{"formula": "aluminum tin oxide (Al2Sn4O11)", "sg": "P-1", "xc": "r²SCAN+D3(BJ)", "electron band mass [m_0]": 0.31}
{"formula": "ordered Ba0.5Sr0.5FeRhP2", "sg": "C222", "xc": "HSE06", "v_L (polycrystal) [km s⁻¹]": 5.412, "transverse wave speed c_T in a polycrystalline solid [km s⁻¹]": 3.143, "Debye temperature Θ_D from the average sound velocity [K]": 396.4}
{"formula": "calcium cadmium tin oxide (CaCdSn3O8)", "sg": "Cm", "case": "keeping the SrCaSn3O8 lattice", "xc": "r²SCAN", "average nearest-neighbour interatomic distance [angstrom]": 2.111, "avg. NN distance at the Cd site (6 neighbors) [angstrom]": 2.444}
{"formula": "ScAuSe2", "sg": "R-3m", "xc": "HSE06", "calculated E_g (direct) [eV]": 2.470}
{"formula": "ordered Hg0.8Mg0.2Se0.2Te0.8", "sg": "R3m", "xc": "PET-OMAD-S (machine-learned potential)", "shear modulus (VRH average) [GPa]": 10.48, "VRH Young's modulus [GPa]": 29.01, "elastic stiffness c11 [GPa]": 61.02, "elastic stiffness c12 [GPa]": 34.98, "elastic stiffness c13 [GPa]": 30.07, "elastic stiffness c33 [GPa]": 62.67}
{"formula": "intermetallic BaCaZn", "sg": "P4/mmm", "xc": "PBEsol", "lowest q = 0 optical phonon frequency ν_opt (minus sign if imaginary) [1/cm]": 38.86, "phonon resistivity ρ_ph perpendicular to c at T = 300 K [micro-ohm cm]": 28.65, "ρ_c (phonon-limited, 300 K) [micro-ohm cm]": 48.46, "e-ph coupling constant": 0.392, "average distance an electron travels between collisions at 300 K [nm]": 5.633}
{"formula": "w-AlN", "case": "-1.5% (11-20) biaxial strain", "lab value": "unstrained AlN (wurtzite, P63mc): band gap = 6.2 eV (298 K)", "xc": "PBE0", "calculated E_g (direct) [eV]": 6.460}
{"formula": "θ-TaN", "sg": "P-6m2", "case": "-0.75% biaxial strain in the (10-10) plane", "xc": "MS-B86bl", "mean density of states in a window of roughly ±0.2 eV centred on E_F [states/eV per atom]": 0.030, "ΔE vs. the undeformed cell [meV/atom]": 3.312, "mean biaxial stress (tension positive) [GPa]": -6.146}
{"formula": "ordered Mg0.25Zn0.75S0.75Te0.25", "sg": "Amm2", "xc": "PBEsol", "shear modulus (VRH average) [GPa]": 25.78, "VRH Young's modulus [GPa]": 68.17, "highest Gamma-point phonon wavenumber of the calculated cell [1/cm]": 325.1, "polycrystalline Poisson's ratio ν (Hill average)": 0.322, "v_L (polycrystal) [km s⁻¹]": 4.859, "transverse wave speed c_T in a polycrystalline solid [km s⁻¹]": 2.489}
{"formula": "ordered Rb2KAu2Br0.5Cl0.5", "sg": "Imm2", "xc": "r²SCAN", "formation energy [eV per atom]": -0.90}
{"formula": "LiFeCl4", "sg": "Cmmm", "xc": "HSE06", "formation energy [eV per atom]": -1.35}
{"formula": "BiAsSe", "sg": "C2/m", "case": "pressure: 1.5 GPa", "xc": "LDA", "lowest q = 0 optical phonon frequency ν_opt (minus sign if imaginary) [1/cm]": -48.07}